{"formula": "Zn4Si4Bi6SbP", "sg": "P1", "xc": "DFT-r2SCAN", "mixing enthalpy with respect to C2 Zn₂Si₂Bi₃Sb and C2 Zn₂Si₂Bi₃P [meV per atom]": 7.570}